Simulation summary

We ran RPBE on As at the Σ11 (332) symmetric tilt grain boundary about [1$\bar{1}$0] in bcc Mo (areal solute density 1/0.93 nm⁻²) (remark: the same calculation in r2SCAN missed its lab check) and found that its minimum segregation energy over all sites, relative to a substitutional site in bulk Mo (negative if bound) is -0.81 eV.